[MACE-MPA-0 (machine-learned potential)] ScSbO₄ in P2₁/c: volume = 12 Å^3/atom